{"compound": "monoclinic zirconia", "system": "Zr-site Ag (AgZr), charge +2, spin 1/2, about C1 symmetry, nucleus: Zr with 7 O at 2.03 to 2.28 Å, 2.17 Å from the atom with the most spin", "method": "PBEsol on HSE06 geometries", "remark": "a lower, rearranged state exists; the isotropic part lacks core polarization", "⁹¹Zr anisotropic hyperfine coupling constant b (A∥ = a + 2b) [MHz]": 0.11}